Calculated properties

1. Ru (P6₃/mmc), hop of a single Zn impurity into an adjacent Ru vacancy, 2.64 Å jump with fractional vector 0.33, 0.67, 0.5: r2SCAN + a wind-force scattering model (remark: this method missed its lab check; its sign is often wrong in transition metals) electron-wind coefficient K, the wind's effective charge times the resistivity (negative if pushed along the electron flow) (current along the jump) 46 μΩ cm, electron-wind coefficient K, the wind's effective charge times the resistivity (negative if pushed along the electron flow) (current along c) 52 μΩ cm, electron-wind coefficient K, the wind's effective charge times the resistivity (negative if pushed along the electron flow) (current across c) 34 μΩ cm